Calculated properties

Calculations on molybdenum-site vanadium (site 1 of 2) in calcium lead molybdenum oxide (CaPbMo<sub>2</sub>O<sub>8</sub>) in I-4, tetragonal (substituted fraction x = 1/4) with optB88-vdW yield a calculated largest energy gap near the Fermi level of 2.094 eV and a calculated energy gap between occupied and unoccupied states of 0.000 eV.

Calculations on Bi<sub>4</sub>Sb<sub>4</sub>S<sub>6</sub>Te<sub>5</sub>Se in Pm, monoclinic with PBE+D3(BJ) yield a formation energy of -0.25 eV/atom.